Simulation summary

G0W0+BSE gives lithium persulfide in I4/mmm a binding energy of the lowest direct exciton of 0.955 eV, an energy of the lowest bright exciton of 2.928 eV and a refractive index at 589 nm with excitons of 1.989.